Simulation summary

- cubic Nb (Im-3m), freestanding [111]-oriented nanowire, 1.24 nm in diameter,, longitudinal transport at 300 K, 19 atoms per period: PBEsol on rescaled r2SCAN geometries (remark: not checked against measurements; functionals differ widely on its moments) ballistic conductance 14.8 G₀, ballistic conductance per cross-sectional area 0.972 ×10¹⁵ S/m², ratio to the bulk's ballistic conductance per area 0.507, ratio to the bulk's conductivity (at the same constant relaxation time) 0.317